compound & system & method & remark & result \\
\hline
Si0.533N0.467:H glass (25 at.% H, 2.564 g/cc) & - & r2SCAN+rVV10 & a learned potential made the glass & Cahill-Pohl minimum thermal conductivity at 300 K 1.5 W m-1 K-1; high-temperature limit of the Cahill-Pohl minimum thermal conductivity 2.2 W m-1 K-1; longitudinal sound velocity 8.76 km s⁻¹; transverse sound velocity v_t 4.98 km s⁻¹ \\
amorphous Hf61Nb34Si5 oxide & - & r2SCAN+rVV10 & a learned potential made the glass & high-frequency dielectric constant 4.35; static dielectric constant ε_0 19.6 \\
amorphous Sb20Ge11Se51.1S17.9 & - & r2SCAN+D3 & a learned potential made the glass & formation energy per atom -0.152 eV/atom \\
ZrNbHfOx glass (Zr:Nb:Hf = 38:33:29) & - & r2SCAN+rVV10 & a learned potential made the glass & Cahill-Pohl minimum thermal conductivity at 300 K 0.95 W m-1 K-1; high-temperature limit of the Cahill-Pohl minimum thermal conductivity 1.1 W m-1 K-1; longitudinal sound velocity 5.07 km s⁻¹; transverse sound velocity v_t 2.71 km s⁻¹ \\
TaAlHfOx glass (Ta:Al:Hf = 36:35:29) & - & r2SCAN+rVV10 & a learned potential made the glass & Born effective charge averaged over Al atoms 3.11 e; Born effective charge averaged over Hf atoms 4.96 e; Born effective charge averaged over O atoms -2.25 e; Born effective charge averaged over Ta atoms 5.49 e \\
InO glass (atomic ratio In:O = 40:60) & In-site Fe (Fe(In)), avg. over sites & hybrid DFT (HSE06) & this method missed its lab check; a learned potential made the glass; often inside a band & E_vert(0→+1) referenced to the valence band maximum 0.03 eV; vertical (Franck–Condon) 0 → +1 transition level below the CBM 2.12 eV \\
amorphous In68Sn32 oxide & - & DFT (r2SCAN) & a learned potential made the glass & static dielectric constant ε_0 15.202 \\
amorphous Zr73Hf27 oxynitride with 49% N & - & r2SCAN with HSE06's shift & a learned potential made the glass & computed Tauc optical gap 3.099 eV; n(633 nm) 2.558 \\
SiCN glass (atomic ratio Si:C:N = 38:32:30, 2.370 g/cc) & - & r2SCAN+rVV10 & a learned potential made the glass & Young's modulus E 169.530 GPa; mean coordination number ⟨r⟩ 3.330; bond length (mean) 1.767 Å; formation energy per atom -0.188 eV/atom; pressure -4.250 GPa \\
AlSiYOx glass (Al:Si:Y = 61:23:16) & - & r2SCAN with HSE06's shift & a learned potential made the glass & computed Tauc optical gap 6.085 eV; n(633 nm) 1.668 \\
HfSiO glass (atomic ratio Hf:Si:O = 16.7:16.7:66.7) & O-site H (H(O)), mean across sites, Fermi energy at the valence band edge, with molecular H2 and molecular O2 as reference states & hybrid DFT (HSE06) & this method failed its lab check; a learned potential made the glass & ΔE_f (charge state +1) 1.30 eV; ΔE_f (charge state 0) 5.97 eV; ΔE_f (charge state -1) 10.41 eV \\
LaO glass (atomic ratio La:O = 40:60) & Ag in an interstitial position (Ag(i)), avg. over sites & hybrid DFT (HSE06) & this method failed its lab check; a learned potential made the glass & charge-state transition level (3+/2+) referenced to the VBM 1.42 eV; charge-state transition level (3+/2+) under the CBM 3.33 eV; charge-state transition level (2+/+) referenced to the VBM 0.86 eV; charge-state transition level (2+/+) under the CBM 3.89 eV; charge-state transition level (+/0) referenced to the VBM 3.24 eV; charge-state transition level (+/0) under the CBM 1.51 eV \\